DFT results

HSE06 run on V_Si near the interface of HfO2/SiO2 on Si(110), in Si, 6.5 Å from interface 1 (upper Si(110) face in contact with SiO2), site coordinated by 4 Si (remark: one site in one model; shallow levels aren't counted; a nearby site is lower; a lower state of another sort isn't counted; a broken-symmetry spin state) finished: q(E_F = E_VBM), Si = 1 e, stable charge state with the Fermi level at the conduction band minimum of Si = -2 e
r2SCAN run on Cu_Si + H near the SiO2/Si(001) interface, distance from interface 1 into the Si: 3.6 Å (remark: one site in one model; shallow levels aren't counted) finished: q(E_F = E_VBM), Si = 0.00 e, stable charge state with the Fermi level at the conduction band minimum of Si = -1 e
HISS run on vacant O site near the interface of the ZrO2/SiO2 stack on the (001) face of Si, second SiO2/ZrO2 interface (3), 2.7 Å into the amorphous SiO2, mixed site with 1 Si and 1 Zr bonds (remark: one site in one model; shallow levels aren't counted; includes a wider rearrangement of the stack) finished: q(E_F = E_VBM), Si = 2 e, stable charge state with the Fermi level at the conduction band minimum of Si = 0.00 e
HSE06 run on near-interfacial V_Si center in a HfO2-on-Si(001) stack, 3.1 Å below the upper HfO2/Si(001) interface (interface 1), in the Si (remark: one site in one model; shallow levels aren't counted; includes a wider rearrangement of the stack; the carrier is trapped on other atoms nearby; its rebonding leaves an atom further out short of a bond) finished: q(E_F = E_VBM), Si = 2 e, stable charge state with the Fermi level at the conduction band minimum of Si = -2 e